MnFePtAl (F-43m)
functional: DFT-PBE
remark: doubtful: it includes the strain energy of another functional's geometry
heat of formation: -0.39 eV per atom

Ir₄GeSi (R3̄m)
functional: MACE-MPA-0 (machine-learned potential)
remark: without LO-TO splitting
ω_max(Γ): 348 1/cm